DD-RSH-CAM gives Al on Si's site in ZrSiO4 [I41/amd] (remark: a lower state may be missing; this method missed its lab check on levels) a ZPL energy for electron capture by the 0 charge state of 6.13 eV, an E$_{rel}$ (e⁻ capture at q = 0) of 1.56 eV, an avg. phonon energy (e⁻ capture at q = 0) of 62 meV, a lower bound on the Huang–Rhys factor S for electron capture in charge state 0 of 25.2, a classical electron capture barrier ΔE$_b$ (initial charge 0) of 3.34 eV and a peak emission energy E$_{em}$ for electron capture at charge 0 (if radiative) of 4.57 eV.